- amorphous indium gallium oxide with an atomic In:Ga ratio of 1:5, Ga atom (bonded to 4 O; 3.71 Å from the defect) at an O vacancy holding one H (charge -1; as H on metal; the missing O was bonded to 3 Ga; nearest metals Ga at 1.9 Å, Ga at 2.0 Å, Ga at 2.6 Å, Ga at 3.2 Å and Ga at 3.4 Å): r²SCAN (remark: such values missed their lab check; a learned potential made the glass; metals trap two of the electrons, and in HSE06 such forms are almost never as stable as charge +1) ⁷¹Ga quadrupolar coupling constant C_Q -15.9 MHz, electric field gradient asymmetry parameter 0.16
- gas-phase reaction GeCl3(NiPr2) → GeHCl3 + iPrN=CMe2: r2SCAN-D4//PBE0-D3(BJ) (remark: not checked against measurements) enthalpy of activation at 298 K (one step) 237.5 kJ/mol
- low-density amorphous InGaZnO₄ (5.24 g/cm³), H atom (neighbours Zn at 1.74 Å (which has 4 O), In at 1.86 Å (4 O); nearest O at 2.71 and 2.72 Å) at an O vacancy holding one H (charge +1; as H on metal; the missing O was bonded to 1 In and 2 Zn; nearest metals Zn at 1.8 Å, In at 2.2 Å, Zn at 2.9 Å, Ga at 3.1 Å and Ga at 3.2 Å): r²SCAN (remark: such values missed their lab check, which had only other elements; a learned potential made the glass) ²H quadrupole coupling C_Q (eQV_zz/h) 0.051 MHz, electric field gradient asymmetry parameter 0.47
- h-BN (P6₃/mmc), point defect Sb_B: DD-RSH-CAM no-phonon line energy for electron trapping by the defect in charge state +1 5.33 eV, reorganisation energy λ for electron capture by a centre of charge +1 0.83 eV, average phonon energy ⟨ħω⟩ for electron trapping at a defect of charge +1 88 meV, Huang–Rhys factor (lower bound) for electron capture in the +1 charge state 9.3, classical electron capture barrier ΔEb (initial charge +1) 6.14 eV, PL peak position for radiative electron capture by the +1 charge state 4.50 eV
- Pt(MeCp)Me3 adsorbed on bare Ir(111), 0.98 intact molecules per nm²: rev-vdW-DF2 (remark: the same calculation in r2SCAN+rVV10 missed its lab check) energy of adsorption, negative when adsorption is favorable -1.12 eV
- C DB backed by three Si atoms near the interface of SiO₂ with the polar faces of 4H-SiC, interface model 4, 0.8 Å into the 4H-SiC from interface 2, the C face, (000-1), of 4H-SiC against SiO2, total charge 0, reaction: C• + H2 → C-H + H: r2SCAN+rVV10 (remark: one path at one site in one model; the same calculation in HSE06 missed its lab check) Ea,fwd 0.41 eV, ETS − EFS 0.31 eV, energy change of the reaction (products minus reactants) 0.10 eV
- NH₂/NH-terminated amorphous Si₃N₄ (4.3 NH₂/nm², 4.3 NH/nm²), reaction [C2H3O2]* + Mo(PhEt)2 → [C2H3O2]Mo(PhEt)* + PhEt (Mo(PhEt)2 = bis(ethylbenzene)molybdenum) at a full inhibitor layer of acetic acid (bound by AcOH + NH2* → C2H3O2* + NH3; 4.3 per nm²), 1.16 nm² surface unit cell: r2SCAN+rVV10 (remark: not checked against measurements; its edge-sharing tetrahedra may be unusually reactive; one patch of a glass that a learned potential made; the slab has a lower form) reaction energy from the separated reactants to the adsorbed products 0.78 eV, reaction energy from the separated reactants to the separated products 0.30 eV
- the aqueous half-reaction [Cu(OH)3(H2O)] + H2O + H⁺ + e⁻ ⇌ [Cu(OH)2(H2O)3]: r2SCAN-D4/SMD//B3LYP-D4 with no outer waters (remark: the same calculation in ωB97M-V/SMD missed its lab check; the method's mean absolute error on like measurements is 0.26 V) E° vs SHE 1.23 V
- Al (Fm3̄m), isotropic in-plane tensile strain, (100) orientation, out-of-plane lattice spacing optimized: r²SCAN (remark: not checked against measurements) theoretical biaxial strength at the first true-stress peak 7.55 GPa, engineering strain at the ideal biaxial strength 9 %, ideal strength normalized by the biaxial modulus 0.051
- Ru(101̄5) with adsorbed SiH₃: RPBE//rev-vdW-DF2 (remark: the same calculation in rev-vdW-DF2 missed its lab check; some starts fell apart, so it may be short-lived) formation energy relative to SiH₄(g) and H₂(g) -1.87 eV
- amorphous HfO₂ film with TiN(001) top and bottom electrodes, N atom (bonded to 1 Al at 2.06 Å and 4 Ti at 2.08 to 2.16 Å; bonded to the added Al; in the electrode's outer plane) at Al on Ti's site (0.3 Å outside the electrode's outer plane) in a stack: LAK ΔSCF on r2SCAN geometries (remark: atoms' shifts narrowly missed their lab check; one small model of the interface; the stack has a lower, rebuilt form) ΔEB(N 1s) relative to the same atom in the defect-free system -0.21 eV
- amorphous Ga-Zn oxide (Ga:Zn = 2:1), O atom (bonded to 3 Ga; 2.65 Å from the defect) at an O vacancy (charge +2; the missing O was bonded to 2 Ga and 2 Zn; nearest metals Ga at 1.8 Å, Zn at 2.3 Å, Zn at 2.6 Å, Ga at 2.6 Å and Zn at 3.0 Å): LAK on r2SCAN geometries (remark: such values missed their lab check; a learned potential made the glass; includes a lasting rearrangement of the glass) electric quadrupole coupling constant C_Q of the O-17 nucleus 6.25 MHz
- Rh(111) with adsorbed CH₃NHCH: r2SCAN+rVV10//rev-vdW-DF2 (remark: the same calculation in rev-vdW-DF2 missed its lab check; the slab's lower magnetic state isn't used) formation energy relative to CH₄(g), NH₃(g) and H₂(g) 1.33 eV
- the gas-phase reaction ZnCl(NHMe) → ZnCl + NHMe: a collision-limit estimate on CCSD(T)//PBE0-D3(BJ) (remark: not checked against measurements) upper limit of log10 k∞ (k∞ in s⁻¹) at 200 °C -17.6, upper limit of log10 k∞ (k∞ in s⁻¹) at 300 °C -11.4, upper limit of log10 k∞ (k∞ in s⁻¹) at 400 °C -7.1
- amorphous SiO2 with 4.1 OH per nm², reaction O-[C2H6ClSi]* + HfCl4 → O-HfCl3* + [C2H6ClSi]Cl at a full inhibitor layer of dichlorodimethylsilane (bound by SiMe2Cl2 + H* → SiC2H6Cl* + HCl; 2.8 per nm²), less one molecule per cell,, 1.45 nm² cell, gas at 10 Pa: transition-state theory on optB88-vdW//r2SCAN+rVV10 (remark: not checked against measurements; one patch of a glass that a learned potential made; the slab has a lower form; with estimated vibrations) log10 of the net rate per site in s⁻¹ at 150 °C, ignoring competing reactions -14.4, log10 of the net rate per site in s⁻¹ at 250 °C, ignoring competing reactions -11.8, log10 of the net rate per site in s⁻¹ at 350 °C, ignoring competing reactions -10.0
- amorphous HfSiO4, reaction Hf-O + HCl → Hf-Cl + H-O of one molecule with one Hf-O bond, at one 1.95 Å bond picked for a low product, with the attacked Hf bonded to 6 O, and the leaving O to 2 Hf at an angle of 107° to the bond: PBE0-D3(BJ) on r2SCAN+rVV10 geometries (remark: the same calculation in r2SCAN+rVV10 missed its lab check on reaction energies; a learned potential made the glass; other bonds change too; the search is unsure in glasses with a metal; the molecule splits at another bond first; the attacked bond doesn't fully break) energy change on reaction, starting from the free gas and the gas-free glass (negative when favoured) -1.44 eV
- polar orthorhombic HfO₂ (space group 29) with cation-site Ca at 3.12% and compensating O vacancies on 1.56% of the O sublattice, film orientation (111), biaxial strain -1%, one Hf₃₁CaO₆₃ SQS, switching path: uniform, polar ↔ spacer layer swap: PBEsol (remark: the same calculation in r2SCAN+rVV10 missed its lab check; real films switch at far lower fields) forward intrinsic coercive field (maximum-slope estimate from the switching path) 13.7 MV/cm, backward intrinsic coercive field (maximum-slope estimate from the switching path) 12.0 MV/cm
- gas-phase reaction SiMe3(OMe) + NH3 → SiMe2(NH2)(OMe) + CH4: transition-state theory on PBE0-D3(BJ) (remark: not checked against measurements; the barrier from the reactants' complex may be much higher) log10 of the pseudo-first-order rate constant in s⁻¹ at 100 Pa of co-reactant and 200 °C -18.6, log10 of the pseudo-first-order rate constant in s⁻¹ at 100 Pa of co-reactant and 300 °C -15.0, log10 of the pseudo-first-order rate constant in s⁻¹ at 100 Pa of co-reactant and 400 °C -12.4
- fluorinated wurtzite ZnO(10-10), with 11.9 F per nm², ligand transfer F* + B(CH3)3 → CH3* + BF(CH3)2, which hands CH3 to a top Zn atom (originally bonded to 4 F and 1 O), 1.34 nm² cell: transition-state theory on HSE06-D3(BJ)//r2SCAN+rVV10 (remark: r2SCAN+rVV10 missed its lab check on barriers; the surface is metastable, as it has a lower form) log10 of the rate constant (s⁻¹) from the adsorbed state at 150 °C 5.5, log10 of the rate constant (s⁻¹) from the adsorbed state at 250 °C 7.0, log10 of the rate constant (s⁻¹) from the adsorbed state at 350 °C 7.9
- gas-phase dissociative electron attachment e⁻ + GaCl2(Me-amd) → GaCl(Me-amd)⁻ + Cl, Me-amd: N,N'-dimethylacetamidinato: ωB97M-V//ωB97X-D3(BJ) (remark: not checked against measurements) Eth (thermochemical, 0 K) 2.62 eV
- aq. reaction producing GeH₂(OH)₂ + SiH₄ from H₂O + GeH₂(OH)(SiH₃), purely implicit solvation in pure water, undissociated molecules at 1 M: ωB97M-V/C-PCM//B3LYP-D4 (remark: checked against only a few measurements) Gibbs free energy of reaction at 25 °C -36.5 kJ/mol
- AlI3 adsorbed on Al/Rh-terminated RhAl(110) precovered with 2.8 Me-amd per nm², 1.77 nm² cell, Me-amd: N,N'-dimethylacetamidinate: optB88-vdW//rev-vdW-DF2 (remark: the same calculation in rev-vdW-DF2 missed its lab check on clean surfaces; it may split as it lands) Ead (negative = bound) -2.61 eV
- PtSi (Pnma), free-standing 0.44 nm diameter [001] nanowire, 6 atoms per repeat, as Pt3Si3, 300 K, current along the wire: RPBE on rescaled r2SCAN geometries (remark: not checked against measurements; partly reconstructed from the ideal cut; gapped, so only thermal carriers conduct and the value is very unsure) G_ball 0.0002 G₀, specific ballistic conductance Gb/A 0.0001 ×10¹⁵ S/m², ratio of ballistic conductance per cross-sectional area to that of the bulk 0.0002, σ/σ_bulk (same constant τ) 0.000
- gas-phase dissociative electron attachment e⁻ + Sn(OtBu)2 → Sn(OtBu)⁻ + OtBu: PBE0-D3(BJ)//ωB97X-D3(BJ) (remark: not checked against measurements) Eth (thermochemical, 0 K) 2.44 eV
- amorphous oxide with a metal composition of In:Ga:Zn = 5:1:6, O atom (bonded to 1 In and 3 Zn; 3.38 Å from the defect) at an O vacancy (charge +2; the missing O was bonded to 1 In, 1 Ga and 2 Zn; nearest metals In at 2.2 Å, Zn at 2.6 Å, Zn at 2.8 Å, Ga at 2.9 Å and Zn at 3.0 Å): r²SCAN (remark: not checked against measurements; a learned potential made the glass; the structure isn't a minimum in HSE06; without the cell's charged background, about 0.2 eV higher per unit of positive charge; with the core hole its sign may differ) O 1s BE shift (initial state only) vs. mean O BE of the defect-free film 0.17 eV, initial-state O 1s core-level binding energy shift relative to the same atom in the defect-free structure 0.19 eV
- reaction MoO₂(CH₃)Cl* + H* → MoO₂Cl* + CH₄* on the Mo(321) surface: r2SCAN+rVV10//rev-vdW-DF2 (remark: this method puts whole depositions too far uphill) reaction energy relative to isolated adsorbed species, without coadsorbate interactions 0.43 eV
- W on Ga's site with added F near the interface of amorphous SiO2 on amorphous InGaZnO4 (model 2), 6.8 Å into the amorphous InGaZnO4 from interface 1: HISS (remark: one site in one model; includes a wider rearrangement of the stack; not checked against measurements) Eb(F) at EF = EV of a-InGaZnO₄ (vs. free F atom, Eb > 0 means bound) 1.18 eV, detachment energy of fluorine as a free atom when the Fermi level lies at midgap of amorphous InGaZnO₄ 2.96 eV, Eb(F) at EF = EC of a-InGaZnO₄ (vs. free F atom, Eb > 0 means bound) 4.74 eV
- gas-phase reaction SiH3(OH) → SiH2 + H2O: PBE0-D3(BJ) (remark: not checked against measurements) enthalpy of activation at 298 K (one step) 315.8 kJ/mol, one-step activation entropy at 298 K and 1 bar 4 J/(mol K)
- Si₂₂C₂₂O₃₃H₆₆ model of organosilicate glass (SiCOH) with a methyl-to-silicon ratio of 1, reaction Si-O + HBr → Si-Br + H-O of one molecule with one Si-O bond, scission of a representative 1.63 Å bond, with 3 O and 1 C around the attacked silicon and 2 Si subtending 130° at the leaving oxygen: r2SCAN on r2SCAN+rVV10 geometries (remark: not checked against measurements; the glass is a bond-switching model) insertion energy of the intact molecule from the gas phase to a site beside the bond in the empty glass -0.04 eV
- Si₀.₅Ge₀.₅(100)-(2×1) with H-capped dimers (one H per dimer atom) and adsorbed CF₃COOH, 0.82 intact molecules per nm²: r2SCAN+rVV10 (remark: one random arrangement of the alloy; at best metastable, as a reacted form is lower in r2SCAN+rVV10) deformation energy of the substrate 0.02 eV, deformation energy of the adsorbate 0.02 eV, interaction energy between the deformed adsorbate and the deformed surface -0.42 eV, non-local dispersion part of the adsorption energy -0.24 eV
- otherwise H-covered Al0.25Ga0.75N(0001), reaction Mg(C5H5)2(g) + NH2* → NH(MgC5H5)* + C5H6(g) (exchange with a surface group; the two bonds swap partners) at a surface Ga atom, H on three top atoms in four, a neighbouring Ga bears H, 1.04 nm² cell: transition-state theory on HSE06-D3(BJ)//r2SCAN+rVV10 (remark: not checked against measurements; a higher saddle may lie on the way; one random arrangement of the alloy; the saddle covers only a later part of the step; the surface rearranged as it relaxed) log10 k (s⁻¹) for barrier crossing from the initial state of the path, 700 °C 3.4, log10 k (s⁻¹) for barrier crossing from the initial state of the path, 900 °C 5.2, log10 k (s⁻¹) for barrier crossing from the initial state of the path, 1100 °C 6.5
- gaseous AuMe3, name: trimethylgold: ωB97X-D3(BJ) shortest center-to-ligand Au-C distance 2.014 Å, longest Au–C distance from the central atom to a ligand 2.087 Å, θ_min(C–Au–C) 90 °, θ_max(C–Au–C) 177 °